## clean GaN(10-10) surface with an adsorbed Fe_2 cluster, lowest-energy structure found, unreacted with the surface
rev-vdW-DF2 results
remark: the same calculation in r2SCAN+rVV10 missed its lab check
excess energy per atom relative to the bulk metal: 1.68 eV
cluster binding energy per atom with respect to atoms in vacuum (> 0 if bound): 3.35 eV

## supported Co6 cluster on SiO2(101) in the α-cristobalite phase, terminated with 4.9 Si-H groups/nm², lowest-energy structure found, unreacted with the surface
r2SCAN+rVV10 results
remark: this method missed its lab check; rests on an intact structure that is metastable against reacting with the surface; the reference is hcp Co, though this method puts fcc lower
excess energy per atom relative to the bulk metal: 2.24 eV

## a 4-atom Pd cluster on bare CoSi2(111), ending in a Si-Co-Si trilayer, lowest form found, unreacted with the surface
RPBE results
remark: the same calculation in r2SCAN+rVV10 missed its lab check; this method wrongly makes the bulk metal magnetic
excess energy per atom relative to the bulk metal: -0.68 eV

## adsorbed tungsten cluster of 5 atoms on clean monoclinic WO3(001), lowest-energy structure found, unreacted with the surface
GGA-PBEsol results
remark: the same calculation in r2SCAN+rVV10 missed its lab check; may include a change of the surface itself
excess energy per atom relative to the bulk metal: 2.07 eV
cluster binding energy per atom with respect to atoms in vacuum (> 0 if bound): 7.07 eV

## tantalum cluster (n = 2) on a monolayer MoTe2 support, lowest-energy structure found, unreacted with the surface
rev-vdW-DF2 results
remark: the same calculation in r2SCAN+rVV10 missed its lab check; a cluster changed between flat and heaped in this method; the heaped form may be barely stable, or a saddle
excess energy per atom relative to the bulk metal: 4.57 eV
cluster binding energy per atom with respect to atoms in vacuum (> 0 if bound): 3.69 eV